First-principles data

Calculations on a randomly mixed alloy of Be0.375Zn0.625SiN2 in Pna21, no. 33 with hybrid DFT (HSE06) yield a theoretical band gap Eg of 5.68 eV.
With r2SCAN+rVV10 with HSE06 band edges, we obtain for interstitial H in InSiSe3 in C2/m (in the growth that favours it most) a defect formation energy ΔHD,q (q = +1, EF = EV) of 0.92 eV, a defect formation energy ΔHD,q (q = 0, EF = EV) of 1.95 eV and a defect formation energy ΔHD,q (q = -1, EF = EV) of 2.22 eV.
With r2SCAN with HSE06 band edges, we obtain for Pr on Sr's site in Sr6Sc2Al4O15 in C2 (site 2b at 0 0.94 0.5, in the growth that favours it most) a formation energy with the Fermi level at midgap of -1.27 eV.
Calculations on Ta vacancy in TaRuSb in F-43m with r2SCAN with HSE06 band edges yield a 300 K emission peak width (FWHM) for capture of a VBM hole by the 0 charge state of 0.25 eV.
Calculations on a randomly mixed alloy of MnAl0.75Ga0.25 in P4/mmm, no. 123 with DFT (r2SCAN) yield an average nearest-neighbor distance d(Mn–Al) of 2.67 angstrom, an average nearest-neighbor distance d(Mn–Ga) of 2.67 angstrom, an average NN distance d(Al–Al) of 2.77 angstrom, an average nearest-neighbor distance d(Al–Ga) of 2.78 angstrom and an average NN distance d(Ga–Ga) of 2.82 angstrom.
Calculations on Fe on Hf's site in beta-HfMo2O8 in C2/c with r2SCAN with HSE06 band edges yield a 300 K emission peak width (FWHM) for capture of a CBM electron by the 0 charge state of 0.64 eV.
With DD-RSH-CAM, we obtain for Cl on O's site in Mg3(BO3)F3 in P63/m a (+/-) level relative to the valence band maximum of 7.64 eV and a (+/-) level's depth below the conduction band minimum of 3.08 eV.
With r2SCAN+U+rVV10, we obtain for monoclinic FePdCl5 in C2/c, no. 15 a heat of formation of -0.77 eV per atom.
Calculations on N on S's site in Mg5CdS6 in C2/m (site 8j at 0.24 0.17 0.25) with hybrid DFT (HSE06) yield a (+/-) level relative to the valence band maximum of 0.44 eV and a (+/-) level's depth below the conduction band minimum of 2.62 eV.
Calculations on a S dopant on an O site in baddeleyite-type hafnium oxide with PBE0 yield a metastable (4+/3+) level relative to the valence band maximum of 2.42 eV, a metastable (3+/2+) level relative to the valence band maximum of 1.25 eV, a metastable (2+/+) level relative to the valence band maximum of 2.90 eV and a metastable (+/0) level relative to the valence band maximum of 1.92 eV.
Calculations on a random alloy of In0.873Sb0.127P in F-43m with r2SCAN+rVV10 yield a ΔE_mix of 23.2 meV/atom, an enthalpic interaction parameter of 0.417 eV per shared site, a mass per unit volume of 4.74 g/cm3 and a V/V_Vegard − 1 of -1.4 %.
With hybrid DFT (HSE06), we obtain for a missing Mg atom in trigonal CaMg2As2 in P-3m1, no. 164 (remark: further charges may be stable) a (2+/-) level relative to the valence band maximum of 0.05 eV, a (2+/-) level's depth below the conduction band minimum of 1.86 eV, a (-/2-) level relative to the valence band maximum of 0.11 eV and a (-/2-) level's depth below the conduction band minimum of 1.80 eV.
Calculations on rhombohedral manganese phosphorus triselenide in R-3, no. 148 with hybrid DFT (HSE06) yield a theoretical bandgap in the monolayer limit of 2.49 eV.
With hybrid DFT (HSE06), we obtain for V_Ti-mediated Ta_Ti diffusion in tetragonal titanium dioxide in P42/mnm, no. 136 (rutile, q=-3) a migration energy along [0 0 1] of 2.08 eV and a maximum E_saddle among steps that move the dopant of 2.08 eV.
With hybrid DFT (HSE06), we obtain for a (210) slab of monoclinic Bi(TeO3)I in P21/c, no. 14 (top layer TeO (out of BiTeO2), then half a plane of O, Te, half a plane of I, O, half a plane of O, half a plane of I, half a plane of O, BiO (out of BiTeO2) and Bi, from the bulk band edges) an ionization potential (IP) of 6.38 eV.
Calculations on a small hole polaron in tetragonal strontium titanate in I4/mcm, no. 140 with DFT (r2SCAN) (remark: By its imaginary polar vibration the perfect crystal would distort at 0 K, and these numbers are for the undistorted form) yield a self-trapping energy of 0.17 eV, an energy level above the valence band maximum of 0.93 eV and a lattice deformation energy of 0.76 eV.